GaIn3SSe3 in P3m1, #156, +1.6% (0001) biaxial strain | PBE+D3(BJ) | softest optical mode frequency at q = 0 (negative if unstable): 21.31 cm⁻¹
CdHgMg2Se4 in Pmm2, #25, +3% shear, axes [010] and [100] | DFT-PBE | softest optical mode frequency at q = 0 (negative if unstable): 28.20 cm⁻¹
C5NbTa2W2 in R-3m, #166 | PET-MAD-S 1.6 (machine-learned potential) | softest optical mode frequency at q = 0 (negative if unstable): 59.87 cm⁻¹
MoSe4Ti in Imma, #74 | DFT-PBE | softest optical mode frequency at q = 0 (negative if unstable): -131.7 cm⁻¹
α-quartz silicon dioxide in P3_221, #154, under 3 GPa | DFT (LDA) | softest optical mode frequency at q = 0 (negative if unstable): 143.8 cm⁻¹ | ⟨ε_∞⟩: 2.633 | direction-averaged n(0): 1.623 | birefringence Δn (n_e − n_o): 0.012 [measured: SiO2 (low-temperature quartz, P3121) at ambient pressure: refractive index = 1.547 (at 589 nm, mean index); SiO2 (quartz, P3121) at ambient pressure: size of the birefringence = 0.00906 (single crystal, at 632.8 nm); SiO2 (α-quartz, P3121) at ambient pressure: electronic permittivity = 2.4]
L12 AuCu3 | DFT-r2SCAN | softest optical mode frequency at q = 0 (negative if unstable): 125.7 cm⁻¹
TiW in Cmmm, #65, uniaxial strain ε = +3.6% along [001] | DFT (LDA) | softest optical mode frequency at q = 0 (negative if unstable): 151.1 cm⁻¹
I2Te2Zr, isolated sheet, cell parameters taken from ThTe2I2 | DFT-r2SCAN | softest optical mode frequency at q = 0 (negative if unstable): 30.73 cm⁻¹